Calculated properties

C6H5N2NaO6 in C2 by r²SCAN+rVV10 → elastic constant C44 6.4 GPa, elastic constant C55 11.2 GPa, elastic constant C66 8.0 GPa, elastic constant C15 19.1 GPa, elastic constant C25 -1.4 GPa, elastic constant C35 0.8 GPa
Ba3HfSn2O9 in P-3m1 by hybrid DFT (HSE06) → theoretical min. direct gap 4.60 eV, theoretical fundamental gap including spin–orbit effects 4.33 eV, theoretical Eg^dir (with SOC) 4.56 eV
LaGdCu2O2S2 in P4mm by DFT (r2SCAN) → heat of formation -2.2 eV atom⁻¹
ZnCrTiS4 in Imma by DFT (r2SCAN) → Zn 3d orbital occupancy per atom 10, mean energy of the filled zinc 3d states measured from the valence band edge -7.68 eV, Cr 3d orbital occupancy per atom 4.7, mean energy of the filled chromium 3d states measured from the valence band edge -3.18 eV, Ti 3d orbital occupancy per atom 2.6, mean energy of the filled titanium 3d states measured from the valence band edge -2.87 eV